clean W(110) surface, surface W atom (bonded to 10 W, and to Si and I of the adsorbate; 0.1 Å above the adsorbate-free surface's top heavy atom; one of 2 alike) beside reacted SiI4 (split into Si (on W) and 4 × I (on W)), surface coverage 0.88 nm⁻² / r2SCAN+rVV10 (remark: other products may be lower) / W-W bond length (min) 2.71 Å / longest W–W bond length 3.28 Å / interatomic distance of the W-Si bond (substrate to adsorbate) 2.48 Å / interatomic distance of the W-I bond (substrate to adsorbate) 2.95 Å